| Compound | Symmetry | System | Theory | Remark | Result |
|---|---|---|---|---|---|
| Ca$_{4}$SnN$_{4}$ | P-1 | - | PBEsol | doubtful | hole conductivity effective mass (directional harmonic mean) 2.897 m_0 |
| AgCuGa2SeSTe2 | P1 | - | HISS | - | hole conductivity effective mass (directional harmonic mean) 0.291 m_0; G$_{H}$ 24.75 GPa; Young's modulus (Voigt–Reuss–Hill average) 64.74 GPa; max. Γ phonon freq. (computed cell) 334.3 cm^-1; mixing energy relative to AgCuGa$_{2}$Se$_{2}$Te$_{2}$ and AgCuGa$_{2}$S$_{2}$Te$_{2}$ in the C2 structure -0.808 meV per atom; VRH Poisson's ratio 0.308 |
| Ba$_{3}$SiO$_{5}$ | P-43m | - | r2SCAN+D4 | doubtful | hole conductivity effective mass (directional harmonic mean) 1.028 m_0 |
| Rb3KBr4F4 | Amm2 | - | HSE06 | - | hole conductivity effective mass (directional harmonic mean) 2.099 m_0; G$_{H}$ 6.82 GPa; Young's modulus (Voigt–Reuss–Hill average) 18.29 GPa; max. Γ phonon freq. (computed cell) 296.3 cm^-1; mixing energy relative to KBrF and RbBrF in the I4/mmm structure 2.919 meV per atom; VRH Poisson's ratio 0.342 |
| CuAu-ordered Ga$_{0.5}$Al$_{0.5}$N | - | at 16 GPa | r2SCAN | - | hole conductivity effective mass (directional harmonic mean) 0.582 m_0 |
| Ge$_{3}$S$_{2}$Se | Cmcm | - | r2SCAN | - | hole conductivity effective mass (directional harmonic mean) 0.114 m_0 |
| K$_{2}$SnPbF$_{6}$ | Pm | - | rev-vdW-DF2 | doubtful | hole conductivity effective mass (directional harmonic mean) 2.510 m_0 |
| Sr2PdPtO6 | P312, #149 | - | LDA | - | hole conductivity effective mass (directional harmonic mean) 2.382 m_0 |
| PbCd$_{4}$Te$_{2}$Se$_{3}$ | Cm | - | GAM | - | hole conductivity effective mass (directional harmonic mean) 2.111 m_0 |
| LiMgTlF$_{4}$ | I4mm | - | PBEsol | - | hole conductivity effective mass (directional harmonic mean) 1.188 m_0; c$_{11}$ 90.22 GPa; c$_{12}$ 23.67 GPa; c$_{13}$ 19.20 GPa; c$_{33}$ 53.02 GPa |
| LuInO$_{2}$F$_{2}$ | Pc | - | PBEsol | doubtful | hole conductivity effective mass (directional harmonic mean) 1.603 m_0 |
| ordered In$_{0.4}$Al$_{0.6}$P$_{0.2}$As$_{0.8}$ | I-4m2 | - | rVV10 | - | hole conductivity effective mass (directional harmonic mean) 0.155 m_0 |
| ScTaO4 | I-4m2 | - | r2SCAN | - | hole conductivity effective mass (directional harmonic mean) 1.848 m_0 |
| Li2ZnSnSTe3 | Cm | - | optB88-vdW | doubtful | hole conductivity effective mass (directional harmonic mean) 0.599 m_0 |
| wurtz-stannite Ag$_{2}$CdSiS$_{4}$ | - | - | PBEsol | - | hole conductivity effective mass (directional harmonic mean) 0.847 m_0; G$_{H}$ 17.98 GPa; Young's modulus (Voigt–Reuss–Hill average) 49.46 GPa; VRH Poisson's ratio 0.375; isotropic aggregate V$_{P}$ 4.386 km/s |
| Ca$_{3}$PbGa$_{4}$O$_{10}$ | P1 | - | PBEsol | - | hole conductivity effective mass (directional harmonic mean) 1.416 m_0; G$_{H}$ 57.90 GPa; Young's modulus (Voigt–Reuss–Hill average) 151.9 GPa; max. Γ phonon freq. (computed cell) 705.9 cm^-1; mixing energy relative to Ca$_{2}$Ga$_{2}$O$_{5}$ and Pb$_{2}$Ga$_{2}$O$_{5}$ in the Ima2 structure 3.737 meV per atom; VRH Poisson's ratio 0.312 |